| compound | space group | system | method | remark | result |
|---|---|---|---|---|---|
| Sn6Mn6Ho(10-13) surface | #191 | - | r2SCAN | perhaps lowered by a distortion | surface energy 1.03 J/m² |
| NbNa3O4 | #12 | - | HSE06 | - | formation energy -2.28 eV per atom |
| Sn2Sb2Te5 | P-3m1 | - | r2SCAN's bands fitted to HSE06's (with spin-orbit coupling) | - | band gap of the bands used, in HSE06 with spin-orbit coupling 0.39 eV |
| Rh3Nd3Si(041) surface | #63 | - | r2SCAN | - | surface energy 1.17 J/m² |
| DyTiSbO6 | P312 | - | HSE06 | 4f levels left out | calculated least direct gap 4.76 eV |
| MnMoNb4 | #123 | - | r2SCAN | - | bulk modulus 205 GPa |
| Li5Ca3Ag2 | P4/mbm | - | r2SCAN | - | product of λ and the phonons' mean square energy in r2SCAN, with any correction for spin-orbit coupling 117 meV²; logarithmic mean energy of the phonons that couple 11.5 meV |
| Mg2SrSb2 | #164 | temperature: 300, mass of: Mg, mass: 65.4 | Boltzmann equation in the hybrid HSE06, with Mg's mass set to 65.4 | - | share of the lattice thermal conductivity that is tunnelling between modes at 300 K by the Boltzmann equation in HSE06, with one element's mass changed 1.60 %; share of the heat-carrying phonons' scattering that is by four-phonon collisions at 300 K by the Boltzmann equation in HSE06, with one element's mass changed 7.5 %; free path beyond which half of the heat is carried at 300 K by the Boltzmann equation in HSE06, with one element's mass changed 22.3 nm; lattice thermal conductivity along a at 300 K by the Boltzmann equation in HSE06, with one element's mass changed 4.14 W/(m K); lattice thermal conductivity along b at 300 K by the Boltzmann equation in HSE06, with one element's mass changed 4.14 W/(m K); lattice thermal conductivity along c at 300 K by the Boltzmann equation in HSE06, with one element's mass changed 3.48 W/(m K) |